Simulation summary

[r2SCAN+rVV10] Rb3AgCu2Cl8 (P-3m1): volume = 27.2 Å³ per atom
[r2SCAN+rVV10] Sr8Sb5I (I-4, No. 82): mean Bader basin volume (Sr) = 21.7 Å³, mean Bader basin volume (Sb) = 55.0 Å³, mean Bader basin volume (I) = 49.7 Å³
[DFT-r2SCAN] AgInF4 (P2_1/c, No. 14): field gradient Vzz (Ag) = 10.9 ×10²¹ V/m², field gradient's asymmetry (Ag) = 0.48, field gradient Vzz (In) = -10.3 ×10²¹ V/m², field gradient's asymmetry (In) = 0.30, quadrupole coupling size (In) = 192 MHz, highest NQR line (In) = 31.7 MHz
[r2SCAN+rVV10] LiBaP (P63/mmc): hole mass (in the ab plane) = 0.64 m_e, hole mass (along c) = 0.53 m_e
[DFT-r2SCAN] LiSr2GeH (P21/m): electron density of states mass = 2.8 m_e, effective density of conduction states at 300 K = 1.2e+20 per cm³, distance to the next conduction band = 0.00 eV, hole mass = 0.77 m_e, hole density of states mass = 2.4 m_e, effective density of valence states at 300 K = 9.3e+19 per cm³
[DFT-r2SCAN] Ba3Sc2H2O5 (I4/mmm, No. 139): electron mass (in the ab plane) = 2.1 m_e, electron mass (along c) = 18 m_e
[DFT-r2SCAN] Zr2Mn2Sn (Cmmm, No. 65) (remark: metallic, and in good metals electrons carry most of the heat): bulk over shear modulus = 2.07, longitudinal sound speed = 4.62 km/s, transverse sound speed = 2.50 km/s, mean sound speed = 2.80 km/s, Debye temperature = 310 K, minimum lattice thermal conductivity = 0.74 W/(m K)
[DFT-r2SCAN] Dy2Co3Ge5 (C2/c): nearest neighbours (Co–Ge) = 2.28 Å, nearest neighbours (Dy–Ge) = 2.86 Å
[DFT-r2SCAN] Mg4GaGe3 (Pmm2): electrons per atom (filled shells, Ga 4s) = 1.4, band centre from the Fermi level (filled shells, Ga 4s) = -6.73 eV, electrons per atom (filled shells, Ga 4p) = 3.0, band centre from the Fermi level (filled shells, Ga 4p) = -3.35 eV, electrons per atom (filled shells, Ge 4s) = 1.6, band centre from the Fermi level (filled shells, Ge 4s) = -8.99 eV
[DFT-r2SCAN] Rh5Be7 (Immm): interband ε2 (3 eV) = 15, interband ε2 (5 eV) = 6.2
[DFT-r2SCAN] Cr2Ni9Sn (P4/mmm, No. 123): colour CIELAB (L*) = 85, colour CIELAB (a*) = -2, colour CIELAB (b*) = 5, colour CIELAB (C*) = 5
[DFT-r2SCAN] silver bismuth tungstate (I-4, No. 82): hole mass (in the ab plane) = 9.4 m_e, hole mass (along c) = 27 m_e